Computed values

Crystal & Symmetry & System & Method & Mean density of states in a window of roughly ±0.4 eV centred on EF [states/eV per atom] \\
\hline
MgZnGa6 & P4/mmm & Sn substituting for Ga (next to 8 Ga, 2 Mg and 2 Zn), 1 in 24 & r²SCAN & 0.330 \\
La2Au & Pnma & - & HSE & 0.740 \\